Hf diffusion along the Ir(111)/Ti-terminated TiN(111) coincidence interface, matched at 16:13 surface cells, rotated by 13.9°, TiN strained by 0.8% and 0.8%
functional: RPBE
remark: the same calculation in r2SCAN missed its lab check; an idealized interface
excess energy of Hf on a substitutional site over the most favorable Hf configuration there: 0.00 eV